DFT results

hybrid DFT (HSE06) predicts that a neutral I-on-Br antisite (2-fold site) in Zn3AsBr2I (Pm) (28-atom cell, from the pure elements) (remark: doubtful: it includes the strain energy of another functional's geometry) has a defect formation energy of 0.5 eV. BEEF-vdW predicts that Zn₄AuP₇ (No. 1) (dopants on mutually distant sites) (remark: doubtful: it includes the strain energy of another functional's geometry) has an interaction energy of the pair (negative for attraction) of -0.022 eV. PBEsol+DMFT predicts that SrCaMnBiO6 (Cm) has a calculated band gap of 0.0 eV. DFT-PBEsol gives the point defect Pb_Si in Pd₄SiP (No. 70) (substituted fraction x = 1/4) a substitution energy of 2.0 eV. rev-vdW-DF2 gives the neutral point defect V_S (site 2 of 4) in AgPS₄ (No. 2) (supercell of 36 atoms) (remark: doubtful: the moment doesn't fit the electron count, so bands are partly filled on this k-mesh) a net spin moment of the cell of 0.828 μB and a largest spin moment on one atom of 0.079 μB. HSEsol predicts that the (100) facet of Zn₃SSeTe (No. 44) (4.0 Å slab) has an electron affinity of 3.0 eV. BEEF-vdW gives the point defect In_Zn in HfPd₉Zn₂ (No. 123) (substituted fraction x = 1/4) a density of states within about 0.4 eV of the Fermi level of 0.777 states/eV per atom. hybrid DFT (HSE06) predicts that Ta₈CaPd₇ (No. 8) (near configuration) has a density of states within about 0.4 eV of the Fermi level of 0.543 states/eV per atom. DFT (r2SCAN) gives the neutral point defect Oᵢ in NbTi₅C₆ (No. 164) (supercell of 48 atoms) a density of states within about 0.4 eV of the Fermi level of 0.199 states/eV per atom. DFT (r2SCAN) predicts that the point defect Sn_Si in Sr₃Al₂Si₂ (No. 71) (5.56% Sn doping) has a density of states within about 0.4 eV of the Fermi level of 0.285 states/eV per atom. DFT (LDA) predicts that a neutral Bi interstitial in Sc2PBi (R3m) (28-atom cell) has a density of states within about 0.4 eV of the Fermi level of 0.511 states/eV per atom. optB86b-vdW gives the point defect Hg_Al (next to 5 Al, 2 Rh and 2 Ti) in Ti₂RhCuAl₈ (No. 123) (substituted fraction x = 1/16) a density of states within about 0.4 eV of the Fermi level of 0.535 states/eV per atom. DFT (r2SCAN) gives BeZn₃Te₃S (No. 160) a hole mass (harmonic mean over directions) of 0.339 m_e, a shear modulus (Hill average) of 31.19 GPa, a Young's modulus (Hill average) of 79.36 GPa, a highest zone-centre vibration of the computed cell of 431.3 cm⁻¹, an energy of mixing from BeZn3Te4 and BeZn3S4 in the P-43m structure of 51.42 meV/atom and a Poisson's ratio (Hill average) of 0.272. OFR2 gives La₃Fe₂B₂N₃ (No. 139) (remark: doubtful: it includes the strain energy of another functional's geometry) an energy of formation of -1.1 eV per atom. HISS predicts that the (100) surface of K2NaNbSe4 (I-42m) (4.0 Å film) has an ionization potential of 6.4 eV. PET-MAD-S 1.6 (machine-learned potential) gives Hg₆ZnCd₅Se₄Te₈ (No. 42) a shear modulus (Hill average) of 14.51 GPa, a Young's modulus (Hill average) of 39.03 GPa, a highest zone-centre vibration of the computed cell of 182.8 cm⁻¹, an energy of mixing from Hg3Zn3Se2Te4 and Hg3Cd3Se2Te4 in the Pmm2 structure of -0.068 meV/atom, a Poisson's ratio (Hill average) of 0.345 and a longitudinal speed of sound in a polycrystal of 3.020 km/s. DFT (r2SCAN) predicts that a neutral Co-on-Ru antisite (site 2 of 3) in Ru5CoAl6 (P4/mmm) (24-atom cell) has a density of states within about 0.4 eV of the Fermi level of 0.650 states/eV per atom. PET-OMat-S (machine-learned potential) gives Mg₃RuPd₂In₃ (No. 189) an energy of formation of -0.3 eV per atom. MACE-MPA-0 (machine-learned potential) gives a neutral O interstitial in Sc2InHf2N5 (C2/m) (30-atom cell, from the pure elements) a defect formation energy of -1.1 eV. MS0 predicts that the neutral point defect V_Se in a sheet of SbSe₂ (selenium-rich, 48 atoms/cell) (remark: doubtful: it includes the strain energy of another functional's geometry) has a defect formation energy of -0.1 eV. LMBJ gives the point defect Lu_Ag in chalcopyrite AGSe (substituted fraction x = 1/8) a calculated widest gap near the Fermi level of 1.302 eV and a calculated gap between filled and empty levels of 0.000 eV. In the lab, undoped AgGaSe2 (chalcopyrite, I-42d) shows a band gap of 1.8 eV (298 K). HISS+SOC gives a (110) film of MgScZr2 (about 9 Å thick, with Zn for the outermost Mg) a density of states within about 0.2 eV of the Fermi level of 0.869 states/eV per atom. mBJ gives the point defect Te_Se in cinnabar-type mercuric selenide (substituted fraction x = 1/12) a calculated widest gap near the Fermi level of 1.337 eV and a calculated gap between filled and empty levels of 1.337 eV. Experiment gives undoped HgSe (F-43m) a band gap of 0.0 eV (zero-gap material). DFT (r2SCAN) predicts that Pb substituting for Bi in Sr4GaBi (C2/c) (1 in 4) has a density of states within about 0.4 eV of the Fermi level of 0.652 states/eV per atom. DFT (r2SCAN) predicts that TaW₆ (No. 148) has a volume of 16 Å³ per atom. r2SCAN+rVV10 gives the (001) facet of Ni₅Si (No. 59) (9.8 Å slab) a surface energy of 2.9 J/m². rVV10 predicts that a 2D form of HfSn₂S₃Se₃ (No. 146) (1 monolayer) (remark: doubtful) has an electron affinity of 5.8 eV. DFT-PBEsol predicts that the neutral point defect V_La in LaSeCl (No. 62) (supercell of 24 atoms) has a net spin moment of the cell of 1 μB and a largest spin moment on one atom of 0.216 μB. WC predicts that Ca₂La₂AlGaS₈ (No. 6) (remark: doubtful: it includes the strain energy of another functional's geometry) has an energy of mixing from CaLaAlS4 and CaLaGaS4 in the P21/m structure of 0.143 meV/atom. hybrid DFT (HSE06) gives the (110) surface of Co3Al2Si (P4/mmm) (5.9 Å film) a calculated band gap of 0.0 eV. TM gives a 2D form of niobium oxide dibromide (No. 2) (1 monolayer) a calculated band gap of 0.9 eV. r2SCAN-L predicts that Ti₅RhPd₄ (No. 123) has a calculated band gap of 0.0 eV.